Relaxed structures from a DFT study of the reaction TiI4* → TiI3* + I* on Al-terminated Al3Ti(110) precovered with 17.1 H per nm²

They can include metastable forms and reference structures, such as a clean host or a free molecule. Learned potentials proposed many of the starting structures, and made any amorphous part.

A slab (Al66H24Ti18), relaxed in rev-vdW-DF2 with the first 48 atoms held:
108
Lattice="10.842 0 0 -2.7105 12.9145 0 0 0 25" pbc="T T F"
Al 1.355 2.152 6
Al 4.066 2.152 6
Al 6.776 2.152 6
Al 9.487 2.152 6
Al -1.355 6.457 6
Al 1.355 6.457 6
Al 4.066 6.457 6
Al 6.776 6.457 6
Al -1.355 10.762 6
Al 1.355 10.762 6
Al 4.066 10.762 6
Al 6.776 10.762 6
Al 0 0 7.355
Ti 2.711 0 7.355
Al 5.421 0 7.355
Ti 8.132 0 7.355
Ti 0 4.305 7.355
Al 2.71 4.305 7.355
Ti 5.421 4.305 7.355
Al 8.132 4.305 7.355
Al 0 8.61 7.355
Ti 2.711 8.61 7.355
Al 5.421 8.61 7.355
Ti 8.131 8.61 7.355
Al 1.355 2.152 8.71
Al 4.066 2.152 8.71
Al 6.776 2.152 8.71
Al 9.487 2.152 8.71
Al -1.355 6.457 8.71
Al 1.355 6.457 8.71
Al 4.066 6.457 8.71
Al 6.776 6.457 8.71
Al -1.355 10.762 8.71
Al 1.355 10.762 8.71
Al 4.066 10.762 8.71
Al 6.776 10.762 8.71
Ti 0 0 10.066
Al 2.711 0 10.066
Ti 5.421 0 10.066
Al 8.132 0 10.066
Al 0 4.305 10.066
Ti 2.71 4.305 10.066
Al 5.421 4.305 10.066
Ti 8.132 4.305 10.066
Ti 0 8.61 10.066
Al 2.711 8.61 10.066
Ti 5.421 8.61 10.066
Al 8.131 8.61 10.066
Al 6.74 2.139 11.434
Al 4.009 2.184 11.434
Al 9.451 2.174 11.42
Al 1.346 6.436 11.413
Al 6.767 6.447 11.444
Al -1.359 6.471 11.406
Al 4.058 6.468 11.423
Al 4.048 10.728 11.449
Al -1.367 10.755 11.425
Al 6.761 10.755 11.449
Al 1.307 2.15 11.466
Al 1.345 10.78 11.47
Al 10.759 0.079 12.703
Al 8.116 4.186 12.69
Al 2.699 4.25 12.693
Al -0.078 8.649 12.669
Al 5.378 8.598 12.686
Al 5.349 0.127 12.772
Ti -0.013 4.314 12.802
Ti 2.626 8.572 12.815
Ti 8.085 8.585 12.772
Ti 2.652 0 12.896
Ti 5.426 4.353 12.851
Ti 5.362 12.89 12.898
H -1.555 12.226 13.844
H 9.373 4.887 13.874
H 1.206 8.049 13.927
H 3.915 12.176 13.873
H 4.005 4.875 13.988
Al 4.076 2.186 14.136
Al 9.492 2.096 14.157
Al 6.772 2.288 14.156
Al 1.327 2.41 14.245
Al 1.213 6.223 14.212
Al 6.661 6.597 14.201
Al 3.896 6.708 14.236
Al 9.339 6.707 14.223
Al 6.589 10.598 14.184
Al 1.161 10.754 14.174
Al -1.602 10.376 14.271
Al 3.805 10.379 14.29
H 2.344 0.933 14.398
H 6.283 4.894 14.393
H 6.074 12.222 14.439
H 7.882 0.854 14.459
H 0.505 12.311 14.517
H 0.327 3.969 14.561
H 3.125 8.656 14.586
H 8.344 8.66 14.571
H 0.032 1.682 15.247
H 2.804 2.85 15.222
H 8.27 2.82 15.192
H 2.542 6.09 15.345
H 8.033 6.169 15.32
H -0.153 6.854 15.321
H 5.239 6.958 15.328
H -0.193 10.194 15.292
H 5.181 10.205 15.333
H 7.941 11 15.324
H 2.504 11.056 15.322
